First-principles data

Task: estimate the DFT-PBE result for Vac(Y)⁰ in MgY₂Te₄ [P6̄m2, No. 187] (supercell size: 28 atoms) (remark: doubtful: the moment doesn't fit the electron count, so bands are partly filled on this k-mesh).
Answer: net spin moment of the cell 1.275 μB and largest spin moment on one atom 0.609 μB

Task: estimate the PBE+D3 result for Br(Pb)⁰ (next to 3 Br and 3 I) in Pb₂BrI₃ [P3m1, No. 156] (supercell size: 24 atoms) (remark: doubtful: the moment doesn't fit the electron count, so bands are partly filled on this k-mesh).
Answer: net spin moment of the cell 0.870 μB and largest spin moment on one atom 0.327 μB

Q: What does DFT-PBE give for a neutral Ge vacancy in SiGeO4 [Cmmm] (24-atom cell) (remark: doubtful: the moment doesn't fit the electron count, so bands are partly filled on this k-mesh)?
A: The net spin moment of the cell is 0.507 μB and the largest spin moment on one atom is 0.060 μB.

Task: estimate the r2SCAN+rVV10 result for Sb(Se) (site 1 of 4) in Mo₄Se₄TeS₃ [Cm, No. 8] (sublattice concentration 1/8) (remark: doubtful: the moment doesn't fit the electron count, so bands are partly filled on this k-mesh).
Answer: net spin moment of the cell 0.820 μB and largest spin moment on one atom 0.093 μB

Q: What does AM05 give for Pb(In) in In₂Ge₂O₇ [Fd3̄m, No. 227] (sublattice concentration 1/8) (remark: doubtful)?
A: The net spin moment of the cell is 0.111 μB and the largest spin moment on one atom is 0.029 μB.

Task: estimate the DFT-PBE result for Vac(Sc)⁰ (site 1 of 2) in Sc₄AlN₅ [C2/m, No. 12] (supercell size: 30 atoms) (remark: doubtful).
Answer: net spin moment of the cell 1.069 μB

Q: What does DFT (LDA) give for N(C) (site 3 of 6) in TiSiC₂ [P3m1, No. 156] (16.7% N substitution) (remark: doubtful)?
A: The net spin moment of the cell is 0.000 μB and the largest spin moment on one atom is 0.000 μB.

Q: What does DFT-PBE give for a neutral Li interstitial in wurtzite MgTe [P63mc] (36-atom cell) (remark: doubtful)?
A: The net spin moment of the cell is 0.499 μB and the largest spin moment on one atom is 0.016 μB.